Calculated properties

Crystal & Space group & System & Method & Remark & Result & lab value \\
\hline
chalcopyrite ZnSnAs2 & I-42d & (110) surface, 6.2 Å film & WC & - & EA 4.84 eV & - \\
ordered HfSe1.75Te0.25 & Pm, No. 6 & - & DFT (LDA) & doubtful: it includes the strain energy of another functional's geometry & formation energy per atom -1.25 eV/atom & - \\
Mn2FeCo(010) surface & Immm, No. 71 & film 3.9 angstroms in thickness & DFT-PBEsol & doubtful & mean distance to the closest neighbouring atom 2.275 Å; slab thickness d between the centres of the outermost atoms 2.676 Å; shortest interatomic distance d_min 2.162 Å & - \\
ilmenite-type CdTiO3(10-11) surface & - & film 13.0 angstroms in thickness & DFT-PBEsol & - & mean distance to the closest neighbouring atom 1.917 Å; slab thickness d between the centres of the outermost atoms 12.38 Å; shortest interatomic distance d_min 1.757 Å & - \\
Ga2Al2N3As & P3m1, No. 156 & mercury-for-aluminum substitution (Hg_Al) (next to 4 N), site fraction 1/8 & DFT-PBE & - & density of states within about 0.4 eV of the Fermi energy 0.081 states/eV per atom & - \\
HfZrP2Cl2 & Pm, No. 6 & 2D sheet, 2-layer-thick film & HSE06@PBE & - & calculated E_gap 1.97 eV & - \\
TiMoNi4 & F-43m & neutral Ti vacancy, 24-atom cell, from the pure elements & SevenNet-l3i5 (machine-learned potential) & - & formation energy 3.39 eV & - \\
ordered Sn0.5Ge0.5Se & Pmn21, No. 31 & bismuth-for-tin substitution (Bi_Sn), dopant: Bi, 25% & rev-vdW-DF2 & - & unit cell dimension a 4.000 Å; unit-cell edge length b 11.45 Å; unit-cell parameter c 4.407 Å; mean dopant–neighbour distance over the 3 closest atoms 2.888 Å; relative change in mean atomic volume -0.341 % & - \\
ordered MoS0.5Se1.5 & Cm, No. 8 & 2D sheet, 3-layer-thick film & HSE06@PBE & - & calculated minimum direct band gap 1.571 eV & - \\
SrCu2As2 & P-3m1, No. 164 & sulfur-for-arsenic substitution (S_As), dopant: S, 25% & DFT (LDA) & - & density of states within about 0.4 eV of the Fermi energy 0.490 states/eV per atom & - \\
HfZr3N4 & Pm-3m & O substituting for N (next to 6 Zr), 1 in 16 & MACE-MPA-0 (machine-learned potential) & - & substitution energy E_sub -1.64 eV & - \\
AuIn2 & - & (111) film, about 11 Å thick & DFT-PBE & - & density of states within about 0.2 eV of the Fermi energy 0.439 states/eV per atom & - \\
Sc2AlN3(001) surface & Cmcm, No. 63 & film 6.5 angstroms in thickness & DFT (LDA) & - & calculated E_gap 0.64 eV & - \\
Ga4B8GeP11 & P3m1, No. 156 & - & r2SCAN+rVV10 & - & calculated ε(lowest unoccupied) − ε(highest occupied) 0.000 eV & - \\
BP & - & 2D sheet & DFT-PBEsol & - & ionization energy 5.17 eV & - \\
ordered GaP0.2As0.8 & I-4, No. 82 & tin-for-gallium substitution (Sn_Ga) (next to 3 As and 1 P), site fraction 1/15 & revPBE & - & calculated largest gap near EF 0.311 eV; calculated ε(lowest unoccupied) − ε(highest occupied) 0.000 eV & GaP0.2As0.8 (alloy, F-43m): band gap = 1.67 eV (polycrystal, 1e+17 carriers per cm³, 300 K, direct, electroreflectance) \\
FeGa3(001) surface & P42/mnm, No. 136 & film 6.6 angstroms in thickness & DFT-PBE & doubtful & specific surface energy 1.70 J m⁻² & - \\
BaCa2F6 & Immm & (010) surface, 5.8 Å film & PBE+D3 & - & ionization energy 6.99 eV & - \\
WS2 & - & neutral S-on-W antisite in a sheet, 36-atom cell & DFT (LDA) & - & ionization energy 5.50 eV & - \\
Fe2CoNi & Pmmm, No. 47 & - & DFT-PBE & - & density of states within about 0.4 eV of the Fermi energy 1.095 states/eV per atom; spin polarization near EF -28.65 %; max. atomic spin moment ms 2.531 μ_B & - \\
NiAs-type SnCu(10-10) surface & - & film 3.6 angstroms in thickness & DFT (LDA) & - & E_vac − EF 4.41 eV & - \\
wurtzite BeSe & - & - & rSCAN & - & calculated E_gap 3.73 eV & BeSe (F-43m): band gap = 4.2 eV \\
BiSbSe3(100) surface & Pnma, No. 62 & film 11.6 angstroms in thickness & HSE06@PBE & - & calculated minimum direct band gap 1.494 eV & - \\
L11 NiCu(11-20) surface & R-3m, No. 166 & film 7.4 angstroms in thickness & LDA (VWN) & doubtful & total magnetic moment per atom 0.18 μB per atom & - \\